Calculated properties

Q: What does DFT-PBE give for In4PAs2Sb (space group Pm)?
A: The energy of formation is -0.20 eV/atom.

Q: What does DFT-PBEsol give for Sn2SiGe3 (space group P3m1, no. 156)?
A: The density of states within about 0.4 eV of the Fermi level is 0.072 states/eV per atom.

Q: What does PBE+D4 give for the (110) surface plane of zincblende AlAs (22.3 Å thick film)?
A: The electron affinity is 4.38 eV.
In experiments on AlAs (F-43m), the electron affinity is 3.5 eV (approximate value).

Q: What does PBE+SOC give for the (001) surface plane of rocksalt LaSe (12.2 Å thick film)?
A: The theoretical band gap is 0.00 eV.
When bulk LaSe (NaCl type, Fm-3m) is measured, the band gap is 0 eV (a metal, no gap).

Task: estimate the DFT-PBE result for the (11-20) surface plane of CdZnSeTe (space group P3m1, no. 156) (8.7 Å thick film).
Answer: surface energy 0.08 J/m2

Q: What does DFT-PBEsol give for the (11-20) surface plane of NbMoAs2 (space group P-6m2, no. 187) (6.3 Å thick film)?
A: The density of states within about 0.2 eV of the Fermi level is 0.538 states/eV per atom.

Task: estimate the RPBE result for the (11-20) surface of CuPt-ordered In2SbAs (space group R3m) (4.5 Å film) (remark: doubtful: it includes the strain energy of another functional's geometry).
Answer: surface energy 0.24 J/m2

Q: What does r2SCAN+rVV10 give for the (10-11) surface plane of heazlewoodite (Ni3S2) (4.1 Å thick film)?
A: The work function is 4.75 eV.

Q: What does optB88-vdW give for CaPbB4C4 (space group I422, no. 97)?
A: The energy of formation is -0.08 eV/atom.

Task: estimate the DFT (r2SCAN) result for the (11-20) surface plane of CdZnSSe (space group R3m, no. 160) (6.0 Å thick film).
Answer: electron affinity 3.83 eV

Q: What does MACE-MPA-0 (machine-learned potential) give for AlIn3PAs3 (space group Pm, no. 6)?
A: The volume is 27.2 Å³/atom.

Q: What does DFT-PBEsol give for the (11-20) surface plane of GaAlN2 (space group P3m1, no. 156) (9.4 Å thick film)?
A: The electron affinity is 3.39 eV.

Q: What does DFT (LDA) give for a neutral Te vacancy (V_Te) in B3 MgTe (32-atom simulation cell, Mg-rich chemical potentials)?
A: The defect formation energy is 1.80 eV.

Q: What does MACE-MPA-0 (machine-learned potential) give for the (111) surface plane of YTh3 (space group Pm-3m, no. 221) (5.7 Å thick film)?
A: The surface energy is 0.87 J/m2.

Q: What does SCAN give for Pb incorporated on the Ag sublattice (Pb_Ag) (site 1 of 2) in Ag3Sb (space group Pmmn, no. 59) (16.7% Pb-doped)?
A: The density of states within about 0.4 eV of the Fermi level is 0.297 states/eV per atom.

Q: What does GFN1-xTB (tight binding) give for a neutral Si vacancy (V_Si) (site 2 of 5) in CSi7 (space group Amm2, no. 38) (32-atom supercell)?
A: The density of states within about 0.4 eV of the Fermi level is 0.242 states/eV per atom.

Task: estimate the DFT-PBE result for Ga incorporated on the Si sublattice (Ga_Si) in rutile-type SiO2 (sublattice concentration 1/8) (remark: doubtful: it includes the strain energy of another functional's geometry).
Answer: substitution energy 4.71 eV

Task: estimate the DFT (LDA) result for wolframite-type ScTaO4.
Answer: energy of formation -3.66 eV/atom

Task: estimate the DFT (r2SCAN) result for the (110) surface of LaCu2In (space group Fm-3m) (9.6 Å film).
Answer: surface energy 1.00 J/m2

Task: estimate the DFT-PBEsol result for Be incorporated on the Ga sublattice (Be_Ga) (site 2 of 6) in Ga3As2Sb (space group Cm, no. 8) (8.33% Be-doped).
Answer: theoretical gap between filled and empty levels 0.000 eV and theoretical widest gap near the Fermi level 0.211 eV

Q: What does LAK give for a neutral Ti vacancy (V_Ti) in rutile (TiO2) (24-atom simulation cell, O-rich chemical potentials) (remark: doubtful: it includes the strain energy of another functional's geometry)?
A: The defect formation energy is 6.22 eV.

Task: estimate the DFT (LDA) result for Bi incorporated on the Sn sublattice (Bi_Sn) (next to 6 S) in ZrSnS3Te (space group P3m1, no. 156) (sublattice concentration 1/6).
Answer: density of states within about 0.4 eV of the Fermi level 0.268 states/eV per atom

Q: What does PBE+D3(BJ) give for W4SSe7 (space group Pm, no. 6)?
A: The lattice constant a is 5.652 Å, the lattice constant b is 3.264 Å, the lattice constant c is 12.73 Å and the β of the conventional cell is 90.01 °.

Task: estimate the DFT (LDA) result for Ni incorporated on the Ti sublattice (Ni_Ti) in cubic SrTiO3 (space group Pm-3m, no. 221) (sublattice concentration 1/8).
Answer: substitution energy 8.15 eV